## a shorted capacitor of polar (Pca21) Hf0.5Zr0.5O2 (001) between Ti-ended TiN(111) electrodes, 8 cation planes thick, ordered alloy, rock-salt TiN strained to fit the film, abrupt single-domain model, polarization counted from cubic fluorite, with 1 O removed for each outermost cation at its top interface, polarized away from the top interface
TASK on r²SCAN+rVV10 geometries results
remark: not checked against measurements; the film became distorted at an interface; the reference film became distorted at an interface
n-type Schottky barrier shift at the top interface with respect to the stoichiometric case: 0.27 eV

## heavily doped InGaZnO4 (R3m) in which 3.1×10²¹ zirconium atoms per cm³ replace 25% of the gallium atoms, Ga/Zn layer-ordered crystal, periodic neutral dopants, pristine r2SCAN cell, no SOC
TASK on r²SCAN geometries results
remark: not checked against measurements
EF − EC (rigid-band approximation, undoped host at the same electron concentration): 1.899 eV
density of states at EF with the host bands unperturbed and EF shifted to give the same electron concentration: 3.3e+21 per eV per cm³

## gas-phase formation of Ni(CH2CHCH2)(CH3O) and CH3CHCH2 from Ni(CH2CHCH2)2 and CH3OH by protonolysis
transition-state theory with Eckart tunneling on ωB97M-V//ωB97X-D3(BJ) results
remark: this method missed its lab check on rates; part of the path wasn't followed, so the barrier may be higher
log10 rate constant (cm3 molecule-1 s-1, 100 °C, high-P limit): -21.4
log10 rate constant (cm3 molecule-1 s-1, 200 °C, high-P limit): -19.9
log10 rate constant (cm3 molecule-1 s-1, 300 °C, high-P limit): -18.8
log10 rate constant (cm3 molecule-1 s-1, 400 °C, high-P limit): -18.0

## SiI2OC(CH3)(CHC(CH3)(O)) adsorbed on Si-terminated NiSi2(111)
optB88-vdW//rev-vdW-DF2 results
remark: the same calculation in rev-vdW-DF2 missed its lab check
formation energy referenced to gas-phase CH4, H2O, SiH4, HI and H2: 0.86 eV